Calculated properties

We ran HSE on Sr₂Ag(PO₄)₂ (C2/m, #12) and found that its electronic contribution to the dielectric constant is 3.06, its optical index n is 1.75, its optical anisotropy Δn is 0.290, its sub-bandgap reflectance is 0.074 and its electronic polarisability is 18.8 Å³ per formula unit.